Calculated properties

HSE06 predicts that Ba3Al2P4 (space group Pnma) has a theoretical band gap of 2.0 eV.

HSE06 predicts that trigonal La4O5Se (space group P-3m1, trigonal) has a theoretical band gap of 3.5 eV.

HSE06 gives cubic La3Al2B3O12 (space group Ia-3d, cubic) a theoretical band gap of 3.6 eV.

HSE06 predicts that triclinic CuInMo3I8 (space group P-1, triclinic) has a theoretical band gap of 2.0 eV.

r2SCAN predicts that monoclinic CuVMo3S8 (space group P21/c, monoclinic) has a theoretical band gap of 0.7 eV.

DD-RSH-CAM with spin-orbit coupling gives CuAl3PN5 (space group P-421m) a theoretical band gap of 3.8 eV.

DD-r²SCANH predicts that orthorhombic RaSmCdPSe2 (space group Pnma, orthorhombic) (remark: 4f levels left out) has a theoretical band gap of 1.9 eV.

r²SCANh gives monoclinic Si16C15O (space group Pm, monoclinic) a theoretical band gap of 0.8 eV.

HSE06 predicts that Cs6Cu3FeTa2Se4S8 (space group Fddd) has a theoretical band gap of 0.0 eV.

HSE06 predicts that orthorhombic Ba2PdO3 (space group Immm, orthorhombic) has a theoretical band gap of 1.7 eV.

r²SCAN+D4 predicts that triclinic Sc3Ta2S10 (space group P-1, triclinic) has a theoretical band gap of 1.3 eV.

HSE06 predicts that RbCdBrCl2 (space group P4/mbm) has a theoretical band gap of 3.2 eV.